Computed values

Task: estimate the DFT (r2SCAN) result for the amorphous La0.6Al0.4O0.91N0.39/4H-SiC interface (remark: a learned potential made the glass).
Answer: insulator density 5.13 g/cm³ and insulator's optical permittivity 4.32

Task: estimate the r²SCAN+rVV10 result for Fm-3m Cu(100) on I-43d Y2C3(100).
Answer: work of separation 1.98 J/m², shortest distance across 1.98 Å and contact potential 1.70 eV

Q: What does r²SCAN with HSE06 band edges give for Pt2Ge deposited on GaP (100) (remark: this method failed a lab check: a barrier's change between two contacts on one III–V crystal; this method failed a lab check: a barrier's change between two nitrides or other such compounds on Si or Ge)?
A: The electron barrier is 1.44 eV and the hole barrier is 0.797 eV.

Task: estimate the r²SCAN+rVV10 with HSE06 band edges result for R-3m CdCl2(0001) on P63/mmc WS2(0001).
Answer: valence offset (film less substrate) -3.39 eV and conduction offset (film less substrate) -0.0285 eV

Task: estimate the r²SCAN+rVV10 result for a BaF2 (110)/Te (10-10) stack.
Answer: work of separation 0.378 J/m², shortest distance across 2.99 Å and interface dipole -1.13 eV

Task: estimate the DFT (r2SCAN) result for BiGaGe10O24 (Cmm2, #35).
Answer: formation energy -1.7 eV/atom

Q: What does r²SCAN+rVV10 give for a MgAg (110)/Bi2In4S9 (001) stack (remark: this method failed a lab check: work of separation)?
A: The work of separation is 1.12 J/m².

Task: estimate the r²SCAN+rVV10 result for the Au (111)/monolayer MoSSe (Se side down) junction.
Answer: unrelaxed work of separation 0.620 J/m², spacing 2.98 Å, work function of the contact 5.34 eV and change of vacuum level on adding the sheet -0.0362 eV